Formula  Space group  System  Functional  Remark  Result
GeInSbTe4  -  2D sheet  HSE06@PBE  doubtful  conduction band minimum below the vacuum level 4.69 eV
monoclinic GaScO3  No. 12  -  DFT-PBE  -  volume per atom 12.2 Å^3/atom
tetragonal PdPtNi6  No. 123  +3.38% shear strain between [001] and [110]  DFT-PBEsol  -  density of states within about 0.2 eV of the Fermi energy 1.578 states/eV per atom; spin polarization near the Fermi level -68.48 %; largest local spin magnetic moment μ_spin 0.771 μB; elastic strain energy 5.776 meV/atom; stress in shear 4.698 GPa
orthorhombic Ta2F  No. 69  -  DFT-PBEsol  without LO-TO splitting  maximum zone-center phonon frequency (no LO-TO splitting) 445 1/cm
trigonal MgGeN2 (magnesium germanium nitride)  No. 156  -  PBE+D3(BJ)  without LO-TO splitting  maximum zone-center phonon frequency (no LO-TO splitting) 809 1/cm
monoclinic W3MoSe5Te3  No. 6  -  PBE+D3(BJ)  -  smallest first-neighbour distance of tellurium 2.700 angstrom; largest Te–ligand distance in the first coordination shell 2.710 angstrom
α-CdSO4  Pmn21  -  HSE06@PBE  -  calculated E_g^dir 5.096 eV
orthorhombic FeCo2Sn3  No. 65  -  DFT-PBEsol  -  magnetization M 0.27 μB per atom
Hf3ZrO8  P-42m  -  DFT-PBE  -  calculated band gap E_g 4.27 eV
monoclinic Cd2MnTe3  No. 8  +3% uniaxial strain along [010], other dimensions held  DFT-PBEsol  doubtful  directional harmonic mean hole mass ⟨1/m_h*⟩⁻¹ 0.706 m0; elastic strain energy 5.499 meV/atom
tetragonal Ru2Co3Ni3  No. 115  on the lattice of Fe2Co3Ni3  DFT-r2SCAN  -  density of states within about 0.2 eV of the Fermi energy 0.699 states/eV per atom; spin polarization near the Fermi level -15.98 %; largest local spin magnetic moment μ_spin 1.851 μB
anti-NiAs-type niobium mononitride  -  +2.4% biaxial strain in the (0001) plane  PET-MAD-S 1.6 (machine-learned potential)  -  elastic strain energy 23.61 meV/atom; average in-plane stress (tensile positive) 14.21 GPa